Calculated properties

PET-MAD-S 1.6 (machine-learned potential) predicts that the (100) surface of LiAl3 (I4/mmm) (12.1 Å film) has a surface energy of 1.00 J/m².